Calculated properties

cubic Cl6 Rb2 Sb1 Tl1 (space group Fm$\bar{3}$m) by PBEsol => volume per atom 34.5 Å3/atom
cubic niobium mononitride (space group Fm$\bar{3}$m) by PBEsol => ⟨v$_{F}$⟩ 9.006 10⁵ m/s
tetragonal stannic oxide (space group P4$_{2}$/nmc), on the lattice of ZrO2 by r²SCAN+SOC => lowest zone-center optical phonon frequency (negative if imaginary) -100.6 cm^-1
orthorhombic O6 Pb1 Sr1 Ti1 Zr1 (space group Pmm2), -1.5% uniaxial strain along [001] by PBE (remark: doubtful) => m$_{e}$* 0.80 m_0
tetragonal Hf2 K1 O6 Sb1 (space group I$\bar{4}$2m) by MACE-MPA-0 (machine-learned potential) => formation energy per atom -2.73 eV per atom
monoclinic Ni1 Ru3 Si4 (space group Pm) by revPBE => formation energy per atom -0.52 eV per atom
orthorhombic Al3 As4 In1 (space group Amm2), -1.5% biaxial strain in the (010) plane by PBEsol => volume per atom 23.7 Å3/atom
Si2CGe (space group P3m1), at 8 GPa by PBEsol => volume per atom 13.4 Å3/atom